Computed values

formula & space group & case & theory & remark & result \\
\hline
hexagonal close-packed Rh & - & - & GGA-PBEsol & - & near-Fermi-level density of states (DOS, window half-width ≈ 0.2 eV) 1.589 states/eV per atom \\
Hf4C3N & Pm-3m & - & r²SCAN & - & near-Fermi-level density of states (DOS, window half-width ≈ 0.2 eV) 0.151 states/eV per atom; polycrystalline shear modulus in the Voigt-Reuss-Hill approximation 210.1 GPa; Hill Young's modulus EH 498.5 GPa; elastic modulus C11 563.7 GPa; elastic modulus C12 115.7 GPa; elastic modulus C44 201.2 GPa \\
AuCu3-type YSn3 & Pm-3m & on the lattice of YPb3 & DFT-LDA & doubtful & near-Fermi-level density of states (DOS, window half-width ≈ 0.2 eV) 0.528 states/eV per atom; average electron speed at the Fermi level 6.603 10⁵ m/s \\
CoPtNi2Si4 & Pm & - & r²SCAN & - & near-Fermi-level density of states (DOS, window half-width ≈ 0.2 eV) 0.268 states/eV per atom \\
orthorhombic TiWRu₂ & Pmma & fixed TiTaRu₂ cell & r²SCAN & - & near-Fermi-level density of states (DOS, window half-width ≈ 0.2 eV) 0.598 states/eV per atom \\
MgAg2Al & Fm-3m & - & r²SCAN & - & near-Fermi-level density of states (DOS, window half-width ≈ 0.2 eV) 0.194 states/eV per atom; average electron speed at the Fermi level 14.07 10⁵ m/s; polycrystalline shear modulus in the Voigt-Reuss-Hill approximation 37.77 GPa; Hill Young's modulus EH 99.70 GPa; elastic modulus C11 113.1 GPa; elastic modulus C12 81.81 GPa \\
trigonal HfZrAlN₃ & P3m1 & - & r2SCAN+rVV10 & - & near-Fermi-level density of states (DOS, window half-width ≈ 0.2 eV) 0.161 states/eV per atom \\
Th2BiN2 & I4/mmm & at 2 GPa & PBEsol+SOC & - & near-Fermi-level density of states (DOS, window half-width ≈ 0.2 eV) 0.193 states/eV per atom \\